{"compound": "O-terminated TiN(111) (1 ML of O on the sites of the next N layer, with H on one third of the O atoms)", "system": "Ru atom (bonded to 4 O) of intact adsorbed RuO4, 1.08 nm⁻² coverage", "method": "RPBE ΔSCF on r²SCAN+rVV10 geometries", "remark": "its lab check passed, but had no case like this; an idealized termination; partly dissociated, with a bond stretched by over 18%; its calibration, in a metal, may not carry over; a bond of the surface opens; less sure for a transition metal in a compound", "Ru 3d5/2 core-level binding energy (CLBE, Fermi-level reference, aligned to one measured peak) [eV]": 281.53}
{"compound": "clean RuAl(110) slab", "system": "surface Ru atom (bonded to 6 Al and 4 Ru, and to N of the adsorbate; 0.1 Å above the adsorbate-free surface's top heavy atom; one of 2 alike) beside intact adsorbed N2H4, 1.00 nm⁻² coverage", "method": "PBEsol ΔSCF on r²SCAN+rVV10 geometries", "remark": "its lab check passed, but had no case like this; its calibration, in a metal, may not carry over", "Ru 3d5/2 core-level binding energy (CLBE, Fermi-level reference, aligned to one measured peak) [eV]": 278.89}
{"compound": "bare (0001)-oriented ruthenium surface", "system": "surface Ru atom (bonded to 9 Ru, and to N of the adsorbate; level with the adsorbate-free surface's top heavy atom) beside intact adsorbed 1,2,4-triazole, 0.99 nm⁻² coverage", "method": "PBEsol ΔSCF on r²SCAN+rVV10 geometries", "remark": "its lab check passed, but had no case like this", "Ru 3d5/2 core-level binding energy (CLBE, Fermi-level reference, aligned to one measured peak) [eV]": 279.84, "ΔBE(Ru 3d5/2) vs. the substrate peak [eV]": -0.15}
{"compound": "pristine am-InGaZnO₄ surface", "system": "Ru atom (bonded to 10 C, and to Zn of the surface) of intact adsorbed Ru(EtCp)2, 0.86 nm⁻² coverage", "method": "HSE06 ΔSCF on r²SCAN+rVV10 geometries", "remark": "its lab check passed, but had no case like this; one small patch, and a learned potential made the glass; its calibration, in a metal, may not carry over; a bond of the surface opens; less sure for a transition metal in a compound", "ruthenium 3d5/2 ionisation energy referred to the adsorbate-free surface's vacuum level after calibration against a single measured line [eV]": 287.23}